AlP (F-43m) with Ge on 6.25% of the P sites (1.5×10²¹ cm⁻³), periodic array of neutral dopants, at the undoped r2SCAN lattice, no spin-orbit coupling; TASK on r²SCAN geometries (remark: not checked against measurements; its carriers are neither clearly free nor bound; the valence band edge is ill-defined); calculated average energy of the dopant-induced band in the gap above Ev 0.23 eV; calculated in-gap impurity band minimum (energy above the VBM) -0.08 eV; calculated maximum energy of the in-gap impurity band (IB), referenced to Ev 0.50 eV; degree of filling of the impurity band in the forbidden gap 76 %; in-gap IB weight on Ge 33 %; total projected weight of the in-gap impurity states on Ge's neighbors 15 %
2H-phase WS₂ (P63/mmc) with 6.25% substitution of I for S (dopant density 2.3×10²¹ cm⁻³), layered bulk crystal, periodic neutral dopants, pristine r2SCAN+rVV10 cell, no SOC; r²SCAN on r²SCAN+rVV10 geometries (remark: the same calculation in HSE06 missed its lab check); rigid-band conductivity effective mass of the pure host at the same free-electron density 0.644 mₑ; unscreened free-carrier plasma energy from rigid filling of the undoped host's conduction bands to the same electron concentration 2.22 eV
4H-SiC, complex formed by a substitutional arsenic impurity at the silicon site and a substitutional vanadium impurity at the silicon site, first defect on the hexagonal (h) and second on the cubic (k) Si site, net magnetic moment 1 μB when the charge is +1 and 2 μB when it is 0; HSE (remark: such values missed their lab check); 0 K emission peak width (FWHM) for capture of a CBM electron by the +1 charge state 0.42 eV; emission FWHM at 0 K for hole capture in charge state 0 0.42 eV
amorphous Ga-Zn-O with Ga:Zn = 5:1, O atom (neighbours Ga at 1.84 Å (which has 4 O), Ga at 1.90 Å (5 O), Ga at 1.94 Å (4 O); 1.95 Å from the defect) at an O vacancy with one H 4.0 Å away (charge +1; as H on metal; the missing O was bonded to 3 Ga; the metals nearest to the vacant site are Ga at 1.7 Å, Ga at 2.1 Å, Ga at 2.4 Å, Ga at 3.0 Å and Ga at 3.4 Å); HSE06 on r²SCAN geometries (remark: such values missed their lab check; a learned potential made the glass; includes a lasting rearrangement of the glass); oxygen-17 quadrupolar coupling C_Q 4.18 MHz; quadrupole asymmetry parameter η 0.72
clean rutile SnO₂ (110) surface, ordered monolayer of the phosphonic acid C10H6F17O3P (R-PO(OH)2 → RPO3H* + H*, R = 1H,1H,2H,2H-perfluorodecyl, H* on a surface anion), 1-molecule cell, 2.33 molecules/nm²; BEEF-vdW on rev-vdW-DF2 geometries (remark: this kind of calculation missed its lab check; sensitive to the slab's thickness; such changes were mostly too negative; protons moved, so the layer isn't quite the equation's product); ΔΦ (vacuum level shift, no band bending) 0.09 eV
clean anatase-TiO₂(101), reaction H2O → OH* + H* (dissociative adsorption), lateral cell size 1.16 nm²; transition-state theory on rev-vdW-DF2//r²SCAN+rVV10 (remark: r2SCAN+rVV10 missed its lab check on barriers); base-10 logarithm of the forward reaction rate (s⁻¹ per vacant site) for the gaseous reactant at 1 Torr and 400 °C 4.9; log10 of the first-order rate constant in s⁻¹ for barrier crossing from the adsorbed state at 100 °C 6.2; log10 of the first-order rate constant in s⁻¹ for barrier crossing from the adsorbed state at 200 °C 7.5; log10 of the first-order rate constant in s⁻¹ for barrier crossing from the adsorbed state at 300 °C 8.3; log10 of the first-order rate constant in s⁻¹ for barrier crossing from the adsorbed state at 400 °C 8.8
Zn6/Rh(111), unreacted with the surface; r²SCAN+rVV10 (remark: this method missed its lab check; a larger cell may hold a lower, longer shape; the program warned about an electronic state; the slab's magnetism may be an artefact); energy of the heaped or upright form relative to the flat-lying form 1.00 eV
HfZrO₄ [Pc, #7], La_{Hf}-Y_{Hf} complex, polar orthorhombic phase, Hf and Zr in alternate (001) planes, charge -1, spin 1/2, about C1 symmetry, nucleus: La with 8 O at 2.29 to 2.98 Å, part of the defect, 2.29 Å from the atom with the most spin; r²SCAN on HSE06 geometries (remark: this charge is never the stable one); spin-up minus spin-down electron count in the atom's Voronoi cell 0.035 electrons
substitutional carbon (C_O) near the interface in an amorphous Al₂O₃-on-InGaZnO₄ stack, both layers amorphous, distance from interface 2 into the amorphous InGaZnO₄: 0.1 Å; HSE (remark: one site in one model; one charge is only metastable; the glass itself may hold the carrier; includes a wider rearrangement of the stack; an unsure charge correction; its depth differs with its charge; this method missed its lab check); (+6/+4) charge transition level above the VBM of amorphous InGaZnO₄ 2.69 eV; (+4/+3) charge transition level above the VBM of amorphous InGaZnO₄ 3.36 eV; (+4/0) charge transition level above the VBM of amorphous InGaZnO₄ 2.80 eV; (+3/+2) charge transition level above the VBM of amorphous InGaZnO₄ 2.63 eV; (+2/+1) charge transition level above the VBM of amorphous InGaZnO₄ 3.08 eV
amorphous In-Zn-O with In:Zn = 1:5, O atom (bonded to 1 In and 3 Zn; 3.07 Å from the defect) at an O vacancy holding one H (charge +1; as H on metal; the missing O was bonded to 4 Zn; nearest metals Zn at 1.9 Å, Zn at 2.0 Å, Zn at 2.2 Å, Zn at 2.3 Å and Zn at 2.7 Å); r²SCAN (remark: such values missed their lab check; a learned potential made the glass); oxygen-17 quadrupolar coupling C_Q 1.13 MHz; quadrupole asymmetry parameter η 0.55
amorphous InGaZnO₄ with 6.9 OH/nm², band of the bend of OH bonded to Ga and In (the lower in wavenumber of 2 such; one mode per cell) at the reacting site after the step O-H* + Si(OEt)4 → O-Si(OEt)3* + EtOH, A_cell = 1.2 nm²; r²SCAN+rVV10 (remark: not checked against measurements; one small patch, and a learned potential made the glass; the product may have lower forms; less sure, as it couples to atoms that were held); infrared intensity per cell for polarization perpendicular to the surface 16 km/mol
reaction Hf(MeCp)2(NH3)* → Hf(MeCp)2* + NH3* on Hf/N-terminated HfN(100); r²SCAN+rVV10//rev-vdW-DF2 (remark: the same calculation in rev-vdW-DF2 missed its lab check; no saddle, as the path falls straight to the products); Ea along the proposed path (from the adsorbed reactant) 0.15 eV
acac-release step BH₂OC(CH₃)(CHC(CH₃)(O))* ⟶ acac* + BH₂* at the Ru(0001) surface, acac: acetylacetonate; harmonic transition-state theory on optB88-vdW//rev-vdW-DF2 (remark: the same calculation in rev-vdW-DF2 missed its lab check on barriers; a lower, chelated state may have been missed); log10 of the forward rate constant in s⁻¹ at 200 °C 2.7; log10 of the forward rate constant in s⁻¹ at 300 °C 4.5; log10 of the forward rate constant in s⁻¹ at 400 °C 5.9
Ga₂O₃ with an amorphous structure, Ga atom (bonded to 4 O; 2.53 Å from the defect) at an O vacancy (charge +2; the missing O was bonded to 2 Ga; nearest metals Ga at 2.5 Å, Ga at 2.9 Å, Ga at 3.2 Å, Ga at 3.4 Å and Ga at 3.6 Å); r²SCAN (remark: not checked against measurements; a learned potential made the glass; includes a lasting rearrangement of the glass; without the cell's charged background, about 0.2 eV higher per unit of positive charge; with the core hole its sign may differ); Ga 1s binding energy shift in the initial-state approximation, relative to the Ga mean in the pristine film 0.49 eV; Ga 1s binding energy shift without final-state effects, relative to the same atom in the absence of the defect 0.35 eV
Ge(100)-(2×1):H with H–Ge–Ge–H dimers, surface Ge atom (bonded to 3 Ge, and to O of the adsorbate; level with the adsorbate-free surface's top heavy atom) beside reacted atomic O (turned into OH (with H from the slab, on Ge)), coverage = 0.78/nm2; HSE06 ΔSCF on r²SCAN+rVV10 geometries (remark: a 3p hole stands in for the 3d one; other products may be lower); Ge 3d5/2 binding energy (referenced to the vacuum level of the adsorbate-free surface, calibrated to one measured line) 34.23 eV; XPS chemical shift of Ge 3d5/2 from the substrate component 0.53 eV
Al3Hf [I4/mmm], free-standing 0.48 nm diameter [110] nanowire, D022 structure, 6 atoms per repeat, as Al4Hf2; PBEsol on rescaled r²SCAN geometries (remark: partly reconstructed from the ideal cut); g(EF), electronic density of states per atom at the Fermi level 0.490 states/(eV atom)
BN [F4̄3m, #216], Mg_{B}-Si_{B} complex, charge 0, C1 but nearly Cs symmetry, atom: the defect's Si, with 4 N as neighbours; RPBE at r²SCAN's lattice; highest single-atom vibrational wavenumber with all other atoms frozen 722 1/cm
reaction Ti(N(CH3)2)3(Cp)* → Ti(N(CH3)2)2(Cp)* + N(CH3)2* on N/Ti-terminated TiN(100); RPBE//rev-vdW-DF2 (remark: this method puts whole depositions too far uphill); ΔrE for separately adsorbed species -1.45 eV
AlN, point defect Cr_{Al}, orientation-averaged, defect charge -1, spin moment 4 μB, concentration 1·10²⁰ cm⁻³, neglecting scattering by free electrons and holes; HSE06 (partly with r²SCAN force constants) + T-matrix and Boltzmann transport (remark: the same calculation in r2SCAN missed its lab check on dopants that give free carriers; the defect's scattering is probably a little low; leaves out scattering by the defect's spin or reorientation); lattice thermal conductivity (T = 300 K, boundary mean free path Λb = 20 nm) 28.6 W m-1 K-1; lattice thermal conductivity (T = 300 K, boundary mean free path Λb = 100 nm) 57.7 W m-1 K-1; lattice thermal conductivity (T = 300 K, boundary mean free path Λb = 1000 nm) 90.0 W m-1 K-1
gaseous RuH2(PF3)3, name: dihydridotris(trifluorophosphine)ruthenium; binary-encounter-Bethe (BEB) theory on G0W0 levels//ωB97X-D3(BJ) (remark: not checked against measurements); k_ion (Maxwellian electrons, kBT = 2 eV) 3.5e-16 m³/s; k_ion (Maxwellian electrons, kBT = 3 eV) 3e-15 m³/s; k_ion (Maxwellian electrons, kBT = 5 eV) 2.2e-14 m³/s; k_ion (Maxwellian electrons, kBT = 10 eV) 1.3e-13 m³/s
gaseous 1,3-cyclohexadiene (chd), C atom (bonded to H and 2 C; C-C 1.34 to 1.50 Å; one of 2 alike), isolated, in vacuum; all-electron r²SCAN ΔSCF on r²SCAN+rVV10 geometries; C 1s core-level shift with respect to C bound to 4 H atoms in gaseous CH₄ -0.92 eV
SiH₂Cl₂* → SiHCl₂* + H* on NiSi(111) (Ni/Si-terminated) with 0.6 nm⁻² of preadsorbed 1,4-diisopropyl-1,4-diazabutadiene, 1.54 nm² cell, iPr-dad: 1,4-diisopropyl-1,4-diazabutadiene; harmonic transition-state theory on RPBE//rev-vdW-DF2 (remark: the reactant is unbound in this method, so this means little); log10 of the forward rate constant in s⁻¹ at 200 °C 6.5; log10 of the forward rate constant in s⁻¹ at 300 °C 7.4; log10 of the forward rate constant in s⁻¹ at 400 °C 8.0
the reaction Si3H8* → SiH3SiH2SiH2* + H* on Co/Si-terminated CoSi(100) precovered with 3.4 CH2CHCH2 per nm², 1.17 nm² cell; harmonic transition-state theory on r²SCAN+rVV10//rev-vdW-DF2 (remark: the same calculation in rev-vdW-DF2 missed its lab check on clean surfaces' barriers; the layer rearranges into a higher form than its reference, and a lower one may exist; it may split as it lands; the slab's lower magnetic state isn't used); log10 of the forward rate constant in s⁻¹ at 200 °C 12.8; log10 of the forward rate constant in s⁻¹ at 300 °C 12.6; log10 of the forward rate constant in s⁻¹ at 400 °C 12.5
amorphous SiO₂ bearing 2.1 trimethylsiloxy groups and 2.1 OH groups per nm², etch step (*O)3Si(OSi(CH3)3) + H2O(g) → (*O)2Si(OH)(OSi(CH3)3) + *OH (H2O breaking the Si-O back bond), initial d(Si-O) = 1.59, 1.61, 1.65, 1.65 Å at the reacting Si, 1.65 Å bond broken, cell area 1.45 nm²; rev-vdW-DF2//r²SCAN+rVV10 (remark: r2SCAN+rVV10 missed its lab check on barriers; one patch of a glass that a learned potential made; one site of one small amorphous model); activation energy Ea with respect to the adsorbed reactant state 1.03 eV; energy of the transition state with respect to the infinitely separated reactants 0.72 eV; ΔE‡_rev 1.76 eV
amorphous In-Ga-O with In:Ga = 1:5, O atom (neighbours Ga at 1.90 Å (which has 4 O), Ga at 1.90 Å (3 O), Ga at 1.97 Å (5 O); 2.42 Å from the defect) at an O vacancy holding one H (charge -1; as H on metal; the missing O was bonded to 3 Ga; nearest metals Ga at 1.7 Å, Ga at 1.8 Å, Ga at 2.2 Å, In at 3.2 Å and Ga at 3.4 Å); r²SCAN ΔSCF (remark: not checked against measurements; a learned potential made the glass; metals trap two of the electrons, and in HSE06 such forms are almost never as stable as charge +1; without the cell's charged background, about 0.2 eV higher per unit of positive charge); O 1s core-level binding energy shift relative to the O average in the defect-free film 0.44 eV
pristine bixbyite Y₂O₃(111) surface, ligand transfer O* + Hacnac → O-H* + acnac* (acnac = 4-iminopent-2-en-2-olate), which hands acnac to a top Y atom (originally bonded to 5 O), A = 1.94 nm² per surface cell; RPBE//r²SCAN+rVV10 (remark: not checked against measurements); initial-state adsorption energy E_ads (negative values indicate binding) -0.33 eV
free-standing (011) slab of polar orthorhombic (Pca21) ZrO₂ with 8 cation layers, bulk P ∥ c, clean slab; HSE06 on r²SCAN+rVV10 geometries (remark: not checked against measurements; it may have no barrier to the lower form; only metastable; the k-mesh can miss a band edge); χ (bulk CBM, P⁺ surface) 0.45 eV; electron affinity (EA) based on the bulk conduction band edge, on the face with negative polarisation charge 2.31 eV
Si(100)-(2×1):H with one H bonded to each Si of every dimer, band of the rock of CH3 bonded to O (4 modes per cell) at the reacting site after the step Si-H* + SiPh(OMe)3 → Si-SiPh(OMe)2* + MeOH, A_cell = 1.2 nm²; GGA-PBEsol (remark: not checked against measurements; the product may have lower forms); infrared intensity per cell for polarization perpendicular to the surface 3.8 km/mol
added Sb atom in a-Ru₇₂B₂₈, initially placed in the largest voids and relaxed, averaged over sites; r²SCAN (remark: a learned potential made the glass); Bader partial charge of antimony at rest, not at the saddle point 0.51 e; atoms-in-molecules (AIM) volume of Sb at its stable site 16.3 Å^3; m_Sb at the local minimum 0 Bohr magnetons; nearest-neighbour distance from Sb at its equilibrium position 2.53 Å
formation of Mo(OH)Cl₄F from MoOCl₄ and HF via gas-phase addition; transition-state theory with Eckart tunneling on PW6B95-D3(BJ)//ωB97X-D3(BJ) (remark: not checked against measurements; may be far slower at low pressure); log10(k∞/cm³ molecule⁻¹ s⁻¹) at 100 °C -27.7; log10(k∞/cm³ molecule⁻¹ s⁻¹) at 200 °C -24.7; log10(k∞/cm³ molecule⁻¹ s⁻¹) at 300 °C -22.6; log10(k∞/cm³ molecule⁻¹ s⁻¹) at 400 °C -21.2
amorphous Ga-Zn-O with Ga:Zn = 1:5, O atom (neighbours Zn at 1.82 Å (which has 3 O), Zn at 2.00 Å (4 O), Zn at 2.06 Å (4 O), Zn at 2.16 Å (4 O); 2.46 Å from the defect) at an O vacancy (charge +2; the missing O was bonded to 4 Zn; nearest metals Zn at 2.1 Å, Zn at 2.3 Å, Zn at 2.3 Å, Zn at 2.4 Å and Zn at 2.9 Å); LAK with a full core hole on r²SCAN geometries (remark: such values missed their lab check; a learned potential made the glass); ΔE_onset (O K-edge XAS, relative to the same atom without the defect) -0.47 eV; defect-induced shift of the same atom's O K-edge absorption centroid -0.01 eV
S on the Si site at the tetragonal MoSi₂(110)/TiN(001) coincidence interface, A = 1.06 nm² per solute, coincidence lattice of 6:12 surface meshes, azimuthal rotation 1.7°, TiN strained by 2.7% and -3.8%; RPBE (remark: the same calculation in r2SCAN missed its lab check; an idealized interface, with no sites tried inside the TiN); Δ(2γ_int) per solute atom in the Rice-Wang model, solute on the MoSi₂ fracture surface (negative = embrittling) -1.12 eV